Computed values

r²SCAN+rVV10 predicts that an m-HfO<sub>2</sub> (111) slab in vacuum (P21/c, 5 cation layers) (at +3% biaxial strain, bare) (remark: not checked against measurements) has an effective co-ordination number of cation layer 1, counting inwards from each face and averaging the two of 5.2, an effective co-ordination number of cation layer 2, counting inwards from each face and averaging the two of 6.7 and an effective co-ordination number of cation layer 3, counting inwards from each face and averaging the two of 6.7.